DFT results

Ta$_{2}$Mn$_{3}$Co (space group R$\bar{3}$m, rhombohedral)
functional: r²SCAN
V/N: 13.7 Å^3/atom

KTi(SO4)2·H2O (space group P21/m)
functional: r2SCAN+U shifted to the HSE06 gap
refractive index at 3° from [001] at a wavelength of 589 nm: 1.63
index of refraction along b at a wavelength of 589 nm: 1.66
index of refraction at 589 nm approximately perpendicular to the bc-plane: 1.67